Computed values

formula, symmetry, case, method, result
TaMn2In, P4/mmm, opposite spins on successive (110) layers, r²SCAN, N(E) within ~0.4 eV of EF 0.830 states/eV per atom; largest local magnetic moment (spin contribution) 3.270 Bohr magnetons; energy relative to the FM-initialized state 289.7 meV per Mn atom
TiSn3S8, P3m1, -, rev-vdW-DF2, computed E_gap 0.52 eV